First-principles data

Q: What does HSE give for a carbon atom occupying an oxygen lattice site (C$_{\mathrm{O}}$) in wurtzite ZnO (space group P6$_3$mc)?
A: The shortest C–Zn separation, defect charge -1 is 1.95 Å and the off-center displacement of C (charge state -1) is 0.03 Å.